LDA (VWN) gives CoNi3Si8 (P4/mmm) an electronic density of states near the Fermi level (within about 0.4 eV) of 0.189 states/eV per atom.
PBE+D3(BJ) gives AlB5N6 (P-62m) a calculated bandgap energy of 3.79 eV.